Within r2SCAN+rVV10, the (010) surface plane of As2 Sr3 [Immm] (8.9 Å thick film) is found to have a surface energy γ of 0.5 J/m2. Within r2SCAN, the (11-20) surface plane of Rh1 Ti1 Zn1 [P-3m1] (6.5 Å thick film) is found to have a workfunction of 4.3 eV. O1 Sc1 Zr3 [Pm-3m] was studied in r2SCAN, where its lattice constant a equals 4.554 Å, its ρ$_{calc}$ equals 5.885 g/cm^3, its mean nearest-neighbour (NN) spacing equals 2.465 Å and its mean O–neighbor distance (6 nearest neighbors) equals 2.277 Å. The (001) surface plane of Ga6 Mn5 [Immm] (5.9 Å thick film) was studied in LDA+SOC, where its magnetization M equals 1.5 μB per atom. Within LDA, P substituting for S (next to 3 Cd and 1 Zn) in MgCdZn2S4 [P3m1] (6.25% P) is found to have a computed widest band gap in the vicinity of the Fermi level of 0.978 eV and a computed gap between the highest occupied and lowest unoccupied levels of 0.000 eV. Within DSH, Hf replacing W in alpha-WO$_3$ [P4/nmm] (doped with 25% hafnium) is found to have a computed widest band gap in the vicinity of the Fermi level of 2.037 eV, a computed gap between the highest occupied and lowest unoccupied levels of 0.894 eV, a total magnetization of the cell of 2 μ_B and a largest local spin magnetic moment μ$_{spin}$ of 1.153 μ_B. In experiments on undoped WO3 (monoclinic), the band gap is 2.6 eV (approximate value). Li substituting for Ir in Mo3Ir [Pm-3n] (1 in 8) was studied in PBEsol (remark: doubtful), where its substitutional energy equals 1.5 eV. Within B1WC, MgPb2HgSe4 [I-42m] is found to have a computed VBM–CBM gap of 1.2 eV. Rh replacing Hf in AlB2-type HfB$_2$ (site fraction 1/8) was studied in r2SCAN, where its substitutional energy equals 4.4 eV. Within BEEF-vdW, the (110) surface plane of Cu1 Ni2 [C2/c] (10.7 Å thick film) is found to have a density of states within about 0.2 eV of the Fermi energy of 1.510 states/eV per atom, a spin polarization around the Fermi energy of -72.61 % and a largest local spin magnetic moment μ$_{spin}$ of 0.597 μ_B. Ga replacing Au (next to 12 Au) in Au7 Rh1 [Fm-3m] (site fraction 1/28) was studied in HSEsol, where its density of states within about 0.4 eV of the Fermi energy equals 0.374 states/eV per atom. Within AM05, Sr replacing Ba (12-fold site) in Ba4 O10 Sc3 [I4/mmm] (site fraction 1/8) is found to have a density of states within about 0.4 eV of the Fermi energy of 0.958 states/eV per atom. Within HSE06, Mg1 Mn1 Se1 Te1 [Pmm2] is found to have a computed VBM–CBM gap of 2.1 eV. Within PBEsol, the (10-10) surface of Ti2Rh3Cu [P-3m1] (7.4 Å film) is found to have a surface energy γ of 2.5 J/m2. Within vdW-DF-cx, the (0001) surface plane of Co3 Ti4 [P6$_3$/m] (10.5 Å thick film) (remark: doubtful: it includes the strain energy of another functional's geometry) is found to have a surface energy γ of 2.6 J/m2. Ta substituting for Nb in Hf2Nb2VC5 [R-3m] (1 in 8) was studied in r2SCAN+D3(BJ) (remark: doubtful: the cells may differ in a second way, such as a distortion that only some of them made, so their differences needn't come from the stated change), where its substitutional energy equals -0.3 eV.